Calculated properties

rev-vdW-DF2 gives clean NiAl(110) with adsorbed BCl3 (1.08 intact molecules per nm²) a min. d(B–Ni), adsorbate B to surface Ni of 2.04 Å. rev-vdW-DF2 predicts that adsorbed BH3 on clean Pnma NiSi(010), with b the shortest cell edge (0.89 intact molecules per nm²) (remark: may include a relaxation of the slab itself; the thin slab distorts; the surface is metastable, as it has a lower form) has a min. d(B–Ni), adsorbate B to surface Ni of 2.14 Å.